DFT (PBEsol) gives the band of the torsion of OH bonded to Si (one mode per cell) at the reacting site before the step Hf-O-H* + InMe3 → Hf-O-InMe2* + CH4 (earlier: HfCl4 binds at O-H and loses Cl as HCl, then H2O replaces the grafted group's Cl with OH, releasing HCl (three times)) on α-cristobalite SiO2(101) surface with 4.9 single silanol groups per nm² (1.6 nm² cell) (remark: not checked against measurements; rough, from few k-points) an infrared intensity (per cell, summed over both in-plane directions) of 77 km/mol.
rev-vdW-DF2 gives the band of the N-H stretch of weakly hydrogen-bonded NH2 bonded to Hf and Si (the lower in wavenumber of 2 such; one mode per cell) at the reacting site after the step N-H* + HfI4 → N-HfI3* + HI on β-Si3N4(0001) with NH2 and NH coverages of 6.0 and 6.0 nm⁻² (1.5 nm² cell) (remark: not checked against measurements; the product may have lower forms) an infrared intensity (per cell, field normal to the surface) of 38 km/mol.
rev-vdW-DF2 gives the band of the bend of OH bonded to Si (mixed with the Si-O stretch of OH bonded to Si; motion of the slab's own bonds; one mode per cell) at the reacting site after the step H2O(g) → OH* + H* (at two bonded surface atoms (bare Si and bare Si)) on otherwise H-terminated Si(110) (1.3 nm² cell) (remark: not checked against measurements; the product may have lower forms) an infrared intensity (per cell, field normal to the surface) of 7.8 km/mol.
rev-vdW-DF2 gives the band of the W-F stretch of F bonded to Ru and W (the higher in wavenumber of 2 such; one mode per cell) at the reacting site before the step WF5* → WF4* + F* (earlier: WF6 dissociates at its bond to F) on bare Ru(0001) (1.0 nm² cell) (remark: not checked against measurements) an infrared intensity (per cell, field normal to the surface) of 0.0 km/mol.